DFT results

When the etch step (*Si)GeCl3 → *SiCl + GeCl2(g) (GeCl2 leaving; once the site has reacted with 2 Cl2) on Si0.5Ge0.5(100) 2×1 with a single Cl bonded to each dimer atom (site with one Ge atom initially bonded to three Cl (2.17, 2.17, 2.17 Å) and one Si (2.52 Å), 1.22 nm² surface cell) is calculated with transition-state theory on r²SCAN+rVV10 (remark: this method missed its lab check on barriers; includes the strain of a crowded layer; one random arrangement of the alloy), the common logarithm of the elementary-step rate constant in s⁻¹ at 25 °C, referenced to an intermediate is 8.8, the common logarithm of the elementary-step rate constant in s⁻¹ at 250 °C, referenced to an intermediate is 10.6 and the common logarithm of the elementary-step rate constant in s⁻¹ at 600 °C, referenced to an intermediate is 11.5.
When a Mg_i center in β-trisilicon tetranitride (in the lowest-energy configuration along its migration path) is calculated with r2SCAN (remark: not checked against measurements), the lowest principal value of the defect elastic dipole, q = +2, Fermi energy at the valence-band maximum (expansion positive) is 0.2 eV, the middle principal elastic dipole moment at charge +2, Fermi level at VBM (sign convention: positive expands the crystal) is 5.4 eV and the largest principal value of the elastic dipole tensor in charge state +2 with the Fermi level at the VBM (positive for lattice expansion) is 5.4 eV.